Calculations on a free-standing (010) film of 2 cation layers cut from polar orthorhombic (Pca21) Hf0.5Zr0.5O2 (polar axis c, Hf and Zr in alternate planes, in-plane lattice relaxed, with areas as cut, bare) with HSE06 on r2SCAN+rVV10 geometries (remark: not checked against measurements; the film left that phase as it relaxed, and what it became depends on the search) yield an excess energy per surface area (mean of both faces, relative to the crystal) of 0.629 J/m² and an energy relative to the bulk monoclinic (P21/c) phase of 587.7 meV per cation.